DFT results

trigonal CrCdO₆I [P-31c, trigonal], spin polarization neglected | r2SCAN meta-GGA | a 5.143 Å | cell length c 9.573 Å | mass density 5.866 g/cm^3 | ⟨dNN⟩ 1.955 Å
orthorhombic Zr₂CoNi [Amm2, orthorhombic], uniaxial [001] strain of -2% | r2SCAN meta-GGA | a 4.088 Å | b-axis lattice constant 3.266 Å | cell length c 9.715 Å | mass density 7.682 g/cm^3 | ⟨dNN⟩ 2.641 Å | min. Zr–1NN distance 2.658 Å